Simulation summary

Q: What does r2SCAN ΔSCF give for an In atom (with a share of the trapped electrons; neighbours O at 2.05, 2.13, 2.26 and 2.32 Å; nearest metal In at 2.76 Å; 2.5 Å from the defect) at interstitial H (charge -1; as a hydroxyl; nearest metals In at 2.5 Å, In at 2.5 Å, In at 2.8 Å, Zn at 2.8 Å and In at 3.0 Å) in amorphous InGaZnO4 (cooled at 270 K/ps) (remark: not checked against measurements; a learned potential made the glass; metals trap two of the electrons, and in HSE06 such forms are almost never as stable as charge +1; without the cell's charged background, about 0.2 eV higher per unit of positive charge)?
A: The core-level In 3d binding-energy shift (relative to its element's mean in the defect-free film) is -0.39 eV.

Q: What does PBEsol ΔSCF on r2SCAN geometries give for the vacancy–vacancy complex (Vac$_{\mathrm{As}}$–Vac$_{\mathrm{In}}$) in CuAu-I ordered In$_{0.5}$Ga$_{0.5}$As (In and Ga in alternate (001) planes (the real alloy is mostly random), charge 0, atom: In with 3 As at 2.57 to 2.60 Å, 3.1 Å from the defect) (remark: such values missed their lab check, which had only other elements; one k-point can split like atoms by about 0.3 eV; less sure, as charge may have moved towards the hole)?
A: The core-level In 3d binding-energy shift (relative to the perfect crystal) is 0.54 eV.

Q: What does HSE06 ΔSCF on r2SCAN geometries give for an In atom (neighbours O at 2.13, 2.14, 2.15, 2.17, 2.28 and 2.30 Å; nearest metal In at 3.13 Å) in amorphous-phase In$_2$O$_3$ (defect-free, quenched sample 1) (remark: not checked against measurements; a learned potential made the glass)?
A: The core-level In 3d binding-energy shift (relative to its element's mean in the defect-free film) is -0.19 eV.

Q: What does LAK ΔSCF on r2SCAN geometries give for an In atom (neighbours O at 2.13, 2.14, 2.16 and 2.17 Å; H at 1.84 Å; nearest metal In at 3.17 Å; 1.84 Å from the defect) at an O vacancy holding two H (charge 0; as two H on metals; the missing O was bonded to 4 In; nearest metals In at 2.2 Å, In at 2.2 Å, In at 2.2 Å, In at 2.3 Å and In at 3.7 Å) in amorphous oxide with a metal composition of In:Ga:Zn = 4:1:1 (remark: not checked against measurements; a learned potential made the glass; includes a lasting rearrangement of the glass)?
A: The core-level In 3d binding-energy shift (relative to its element's mean in the defect-free film) is 0.35 eV.

Task: estimate the r2SCAN ΔSCF result for an In atom (neighbours O at 2.13, 2.14, 2.18, 2.20, 2.20 and 2.26 Å; nearest metal Ga at 3.04 Å; 3.17 Å from the defect) at interstitial H (charge +1; as a hydroxyl; nearest metals Ga at 2.4 Å, In at 2.7 Å, Ga at 2.8 Å, In at 2.8 Å and In at 2.8 Å) in amorphous In-Ga-Zn oxide (In:Ga:Zn = 4:2:3) (remark: not checked against measurements; a learned potential made the glass; without the cell's charged background, about 0.2 eV higher per unit of positive charge).
Answer: core-level In 3d binding-energy shift (relative to its element's mean in the defect-free film) -0.42 eV

Q: What does HSE06 ΔSCF on r2SCAN geometries give for an In atom (with a share of the trapped electrons; neighbours O at 2.05, 2.18, 2.19 and 2.30 Å; nearest metal In at 2.83 Å; 2.03 Å from the defect) at an O vacancy (charge 0; the missing O was bonded to 3 In; nearest metals In at 1.6 Å, In at 2.0 Å, In at 2.3 Å, In at 3.6 Å and In at 3.6 Å) in amorphous oxide of In and Zn in the atomic ratio 2:1 (remark: not checked against measurements; a learned potential made the glass; it may ionize in a larger cell)?
A: The core-level In 3d binding-energy shift (relative to its element's mean in the defect-free film) is -0.37 eV.

Q: What does HSE06 ΔSCF on r2SCAN geometries give for the metal atom (of those within 4 Å) whose 1s level changes most at interstitial H (charge +1) in amorphous oxide with a metal composition of In:Ga:Zn = 1:1:2 (remark: not checked against measurements; a learned potential made the glass; without the cell's charged background, about 0.2 eV higher per unit of positive charge; some sites include a lasting rearrangement of the glass)?
A: The core-level In 3d binding-energy shift (relative to its element's mean in the defect-free film, mean over 4 sites where that is In) is 0.18 eV, the core-level In 3d binding-energy shift (relative to its element's mean in the defect-free film, lowest of 4 sites where that is In) is 0.00 eV, the core-level In 3d binding-energy shift (relative to its element's mean in the defect-free film, highest of 4 sites where that is In) is 0.27 eV, the core-level Zn 2p binding-energy shift (relative to its element's mean in the defect-free film, mean over 12 sites where that is Zn) is 0.23 eV, the core-level Zn 2p binding-energy shift (relative to its element's mean in the defect-free film, lowest of 12 sites where that is Zn) is -0.28 eV and the core-level Zn 2p binding-energy shift (relative to its element's mean in the defect-free film, highest of 12 sites where that is Zn) is 0.63 eV.

Task: estimate the HSE06 ΔSCF on r2SCAN geometries result for an In atom (neighbours O at 2.05, 2.13, 2.19, 2.24 and 2.36 Å; H at 1.91 Å; nearest metal Ga at 3.06 Å; 1.91 Å from the defect) at an O vacancy holding two H (charge 0; as two H on metals; the missing O was bonded to 3 In and 1 Zn; nearest metals In at 2.0 Å, In at 2.2 Å, In at 2.3 Å, Zn at 3.1 Å and Ga at 3.6 Å) in amorphous In-Ga-Zn oxide (In:Ga:Zn = 2:1:1) (remark: not checked against measurements; a learned potential made the glass).
Answer: core-level In 3d binding-energy shift (relative to its element's mean in the defect-free film) 0.22 eV

Task: estimate the r2SCAN ΔSCF result for an In atom (neighbours O at 2.10, 2.11, 2.15, 2.27 and 2.34 Å; H at 1.89 Å; nearest metal Zn at 2.93 Å; 1.89 Å from the defect) at interstitial H (charge -1; as H on metal; nearest metals In at 1.9 Å, In at 1.9 Å, In at 2.4 Å, Zn at 2.7 Å and In at 3.0 Å) in amorphous oxide with a metal composition of In:Ga:Zn = 10:1:1 (remark: not checked against measurements; a learned potential made the glass; usually not the lowest form at this charge; without the cell's charged background, about 0.2 eV higher per unit of positive charge).
Answer: core-level In 3d binding-energy shift (relative to its element's mean in the defect-free film) -0.40 eV

Task: estimate the HSE06 ΔSCF on r2SCAN geometries result for an In atom (with a share of the trapped electrons; neighbours O at 2.10, 2.24 and 2.34 Å; nearest metal Zn at 2.96 Å; 3.68 Å from the defect) at interstitial H (charge -1; as a hydroxyl; nearest metals Zn at 2.4 Å, Zn at 2.4 Å, In at 2.6 Å, In at 2.7 Å and In at 2.9 Å) in amorphous oxide with a metal composition of In:Ga:Zn = 3:1:2 (remark: not checked against measurements; a learned potential made the glass; the structure isn't a minimum in HSE06; it may ionize in a larger cell; metals trap two of the electrons, and in HSE06 such forms are almost never as stable as charge +1; includes a lasting rearrangement of the glass; without the cell's charged background, about 0.2 eV higher per unit of positive charge).
Answer: core-level In 3d binding-energy shift (relative to its element's mean in the defect-free film) -0.33 eV